First-principles data

| Formula | Space group | Method | Remark | Alloy formation enthalpy from the R3m parent compounds Bi4Se3Te3 and Bi4S3Te3 [meV per atom] |
|---|---|---|---|---|
| Bi4SeS2Te3 | Pm, No. 6 | DFT (LDA) | doubtful: it includes the strain energy of another functional's geometry | 0.208 |